clean Al(111), ordered monolayer of the alcohol C4H10O (R-OH → RO* + ½ H2, R = butyl), 3.63 molecules per nm², 1 per cell by BEEF-vdW on rev-vdW-DF2 geometries (remark: not checked against measurements; a thicker slab binds a little more weakly) → grafting energy per molecule from the vapour onto the ungrafted surface (favourable when negative) -1.22 eV
clean Cu(100), ordered monolayer of the carboxylic acid C7H5F9O2 (R-COOH → RCOO* + ½ H2, R = 1H,1H,2H,2H-perfluorohexyl), 2.63 molecules per nm², 1 per cell by optB88-vdW on rev-vdW-DF2 geometries (remark: not checked against measurements) → grafting energy per molecule from the vapour onto the ungrafted surface (favourable when negative) -1.62 eV
bare (100)-oriented TiN surface, ordered monolayer of the carboxylic acid C19H38O2 (R-COOH → RCOO* + ½ H2, R = octadecyl), 4.48 molecules per nm², 2 per cell by r²SCAN+rVV10 on rev-vdW-DF2 geometries (remark: not checked against measurements) → grafting energy per molecule from the vapour onto the ungrafted surface (favourable when negative) -4.02 eV, work function Φ of the uncoated substrate 2.78 eV
uncovered β-Mo2N (001) surface, ordered monolayer of the amine C8H19N (R-NH2 → RNH2*, R = octyl), 3.69 molecules per nm², 2 per cell by BEEF-vdW on rev-vdW-DF2 geometries (remark: not checked against measurements; r2SCAN+rVV10's magnetism here may be an artefact; the uncoated surface has a lower, rebuilt form) → grafting energy per molecule from the vapour onto the ungrafted surface (favourable when negative) -1.17 eV
bare (10-10)-oriented AlN surface, ordered monolayer of the phosphonic acid C10H6F17O3P (R-PO(OH)2 → RPO3H* + H*, R = 1H,1H,2H,2H-perfluorodecyl, H* on a surface anion), 2.16 molecules per nm², 1 per cell by rev-vdW-DF2 (remark: not checked against measurements; protons moved, so the layer isn't quite the equation's product) → grafting energy per molecule from the vapour onto the ungrafted surface (favourable when negative) -7.17 eV, monolayer formation energy per unit area from the uncoated surface and the gas (negative if favourable) -15.5 eV/nm²
clean Pt(111), ordered monolayer of the phosphonic acid C18H39O3P (R-PO(OH)2 → RPO3H* + ½ H2, R = octadecyl), 3.75 molecules per nm², 1 per cell by BEEF-vdW on rev-vdW-DF2 geometries (remark: not checked against measurements) → grafting energy per molecule from the vapour onto the ungrafted surface (favourable when negative) -1.46 eV, work function Φ of the uncoated substrate 5.93 eV
bare tetragonal SrTiO3(001), TiO2-ended, ordered monolayer of the carboxylic acid C11H5F17O2 (R-COOH → RCOO* + H*, R = 1H,1H,2H,2H-perfluorodecyl, H* on a surface anion), 2.2 molecules per nm², 2 per cell by BEEF-vdW on rev-vdW-DF2 geometries (remark: not checked against measurements) → grafting energy per molecule from the vapour onto the ungrafted surface (favourable when negative) -2.48 eV
bare CoSi2(111), ending in a Si-Co-Si trilayer, ordered monolayer of the phosphonic acid C8H19O3P (R-PO(OH)2 → RPO3H* + ½ H2, R = octyl), 3.28 molecules per nm², 2 per cell by BEEF-vdW on rev-vdW-DF2 geometries (remark: not checked against measurements; includes a rearrangement of the surface) → grafting energy per molecule from the vapour onto the ungrafted surface (favourable when negative) -2.12 eV